Computed values

According to r²SCAN, KCu₂O₂ in No. 63 has a formation energy of -0.97 eV per atom.